Simulation summary

At the DFT-PBEsol level, the (110) surface plane of zincblende InN (thickness t = 5.3 Å) shows a ⟨dNN⟩ of 2.088 angstrom, a vertical distance between the film's topmost and bottommost nuclei of 3.647 angstrom and a closest atom–atom distance of 2.060 angstrom.
At the DFT-PBEsol level, the (010) surface plane of PdPtSi₂ [Pmc2₁, #26] (thickness t = 12.0 Å) shows a ⟨dNN⟩ of 2.398 angstrom, a vertical distance between the film's topmost and bottommost nuclei of 10.76 angstrom and a closest atom–atom distance of 2.363 angstrom.
At the DFT-PBEsol level, the (11-20) surface plane of NbMnAs₂ [P-3m1, #164] (thickness t = 6.8 Å) shows a ⟨dNN⟩ of 2.480 angstrom, a vertical distance between the film's topmost and bottommost nuclei of 5.702 angstrom and a closest atom–atom distance of 2.442 angstrom.
At the DFT-PBE level, the (001) surface plane of wolframite-type WNiO₄ (thickness t = 7.4 Å) shows a ⟨dNN⟩ of 1.843 angstrom, a vertical distance between the film's topmost and bottommost nuclei of 7.662 angstrom and a closest atom–atom distance of 1.721 angstrom.
At the DFT-PBEsol level, the (0001) surface of InCu3O2 [R-3m] (13.0 Å film) shows a ⟨dNN⟩ of 1.931 angstrom, a vertical distance between the film's topmost and bottommost nuclei of 10.73 angstrom and a closest atom–atom distance of 1.820 angstrom.
At the DFT-PBEsol level, the (100) surface plane of AlScPAs [Pmn2₁, #31] (thickness t = 8.2 Å) (remark: doubtful: the cells may differ in a second way, such as a distortion that only some of them made, so their differences needn't come from the stated change) shows a ⟨dNN⟩ of 2.398 angstrom, a vertical distance between the film's topmost and bottommost nuclei of 6.430 angstrom and a closest atom–atom distance of 2.312 angstrom.
At the DFT-PBEsol level, the (001) surface plane of rocksalt NbC [Fm-3m, #225] (thickness t = 11.1 Å) shows a ⟨dNN⟩ of 2.169 angstrom, a vertical distance between the film's topmost and bottommost nuclei of 9.004 angstrom and a closest atom–atom distance of 2.088 angstrom.
At the PBE+D3(BJ) level, a sheet of W2SSe3 [P2/m] (1 layer) shows a ⟨dNN⟩ of 2.473 angstrom, a separation of the outermost nuclei along the surface normal of 3.425 angstrom, a lattice parameter a of 3.254 angstrom and a cell length b of 5.631 angstrom.